Computed values

Li4Cd2SnGeS8 in Pm (at 0.5 GPa) was studied in DFT-r2SCAN, where its maximum first-shell Ge–neighbour separation r_max equals 2.228 Å and its volume strain εV equals -1.183 %.
GST (Ge2Sb2Te5) in Cm, monoclinic (+2% equibiaxial strain in (001)) was studied in DFT-PBEsol, where its maximum first-shell Ge–neighbour separation r_max equals 3.188 Å and its strain along the (001) plane normal equals -0.866 %.
ordered Ge0.25Si0.75O2 in C2, monoclinic (+0.8% equibiaxial strain in (001)) was studied in DFT-PBEsol, where its maximum first-shell Ge–neighbour separation r_max equals 1.743 Å and its strain along the (001) plane normal equals 0.104 %.
Within DFT-PBE, Ge2SSe3 in C2 (+1.6% uniaxial strain along [001]) is found to have a maximum first-shell Ge–neighbour separation r_max of 2.403 Å and a mean transverse strain ε_trans of -0.235 %.
SnGeSi2O8 in Immm (-2% uniaxial strain along [100]) was studied in DFT-r2SCAN, where its maximum first-shell Ge–neighbour separation r_max equals 2.012 Å and its mean transverse strain ε_trans equals 0.640 %.
Within DFT-PBEsol, ordered Sn0.2Ge0.4Si0.4 in Cm, monoclinic (-3% equibiaxial strain in (100)) is found to have a maximum first-shell Ge–neighbour separation r_max of 2.593 Å and a strain along the (100) plane normal of 1.861 %.
Cu2AgGe in Pm, monoclinic (-4.5% uniaxial strain parallel to [010]) was studied in DFT-r2SCAN, where its maximum first-shell Ge–neighbour separation r_max equals 3.241 Å and its mean transverse strain ε_trans equals 2.375 %.
ordered Sn0.625Ge0.375O in Imm2, orthorhombic (+1.5% equibiaxial strain in (001)) was studied in r2SCAN+rVV10, where its maximum first-shell Ge–neighbour separation r_max equals 2.076 Å and its strain along the (001) plane normal equals -1.036 %.
Within DFT-PBEsol, ordered Sn0.1Si0.4Ge0.5 in Cm, monoclinic (+1.6% uniaxial strain parallel to [001]) is found to have a maximum first-shell Ge–neighbour separation r_max of 2.647 Å and a mean transverse strain ε_trans of -0.266 %.
GeSiO4 in P21 (+1.6% biaxial strain in the (001) plane) was studied in DFT-PBEsol, where its maximum first-shell Ge–neighbour separation r_max equals 1.755 Å and its strain along the (001) plane normal equals -0.080 %.
MgNa2GeO4 in C2/m, monoclinic (+1.5% equibiaxial strain in (001)) was studied in DFT-PBEsol, where its maximum first-shell Ge–neighbour separation r_max equals 2.014 Å and its strain along the (001) plane normal equals -0.618 %.
Within DFT-PBE, yttrium oxyorthogermanate (Y2GeO5) in C2/c, monoclinic (+0.8% equibiaxial strain in (001)) is found to have a maximum first-shell Ge–neighbour separation r_max of 1.801 Å and a strain along the (001) plane normal of -0.843 %.
ordered NiGe0.5Si0.5 in Pmm2, orthorhombic (+3% uniaxial strain parallel to [100]) was studied in DFT-PBEsol, where its maximum first-shell Ge–neighbour separation r_max equals 2.771 Å and its mean transverse strain ε_trans equals -1.340 %.
ordered PdNiGe0.5Si1.5 in Pm, monoclinic (+1.5% uniaxial strain parallel to [001]) was studied in DFT-PBE, where its maximum first-shell Ge–neighbour separation r_max equals 2.678 Å and its mean transverse strain ε_trans equals -0.544 %.
Within DFT-PBEsol, Ti2SiGe3 in C222 is found to have a maximum first-shell Ge–neighbour separation r_max of 3.299 Å.
Within DFT-r2SCAN, ordered Sn0.25Ge0.75Te in Cm, monoclinic (-1.5% equibiaxial strain in (001)) is found to have a maximum first-shell Ge–neighbour separation r_max of 3.307 Å.
Within DFT-PBEsol, ordered Sn1.5Ge1.5N4 in Pm, monoclinic (-1% equibiaxial strain in (001)) is found to have a maximum first-shell Ge–neighbour separation r_max of 1.898 Å and a strain along the (001) plane normal of 0.777 %.
Within DFT-PBEsol, monoclinic indium germanate (+1.5% equibiaxial strain in (001)) is found to have a maximum first-shell Ge–neighbour separation r_max of 1.767 Å and a strain along the (001) plane normal of -1.644 %.
Within DFT-PBE, Ge2SiN4 in P2_1/m, monoclinic (+2% uniaxial strain parallel to [001]) is found to have a maximum first-shell Ge–neighbour separation r_max of 1.882 Å and a mean transverse strain ε_trans of -0.551 %.
Within DFT-PBE, GeSi2N4 in Cc, monoclinic (-3% equibiaxial strain in (001)) is found to have a maximum first-shell Ge–neighbour separation r_max of 1.835 Å and a strain along the (001) plane normal of 1.782 %.
GeSi2O6 in C2 (+1.2% biaxial strain in the (001) plane) was studied in DFT-PBEsol, where its maximum first-shell Ge–neighbour separation r_max equals 1.742 Å and its strain along the (001) plane normal equals -0.363 %.
Within DFT-PBEsol, ordered Co2Si0.25Ge0.75 in Imm2, orthorhombic (pressure: 8 GPa) is found to have a maximum first-shell Ge–neighbour separation r_max of 2.560 Å and a volume strain εV of -3.104 %.
Within DFT-PBEsol, CoNa2GeO4 in Pmn2_1, orthorhombic (-2% equibiaxial strain in (100)) is found to have a maximum first-shell Ge–neighbour separation r_max of 1.788 Å and a strain along the (100) plane normal of 1.464 %.
Within DFT-PBE, ordered PtNi3Ge0.5Si3.5 in Pm, monoclinic (-2% equibiaxial strain in (001)) is found to have a maximum first-shell Ge–neighbour separation r_max of 2.792 Å and a strain along the (001) plane normal of 2.147 %.